{"formula": "transition state of the gas-phase ligand exchange Co(acac)2 + SiCl4 → Co(acac)Cl + SiCl3OC(CH3)(CHC(CH3)(O))", "case": "quartet path, step 2 of 2; acac: acetylacetonate", "xc": "ωB97X-D3(BJ)", "length of the Co–O bond that is cleaved in the reaction [Å]": 2.06, "Mayer bond order of the reaction's scissile Co–O bond": 0.43, "length of the Si–Cl bond that is cleaved in the reaction [Å]": 2.70, "Mayer bond order of the reaction's scissile Si–Cl bond": 0.36, "separation of the cobalt and chlorine atoms between which the reaction forms a bond [Å]": 2.26, "Mayer bond order (MBO) of the Co–Cl bond created during the reaction": 0.66}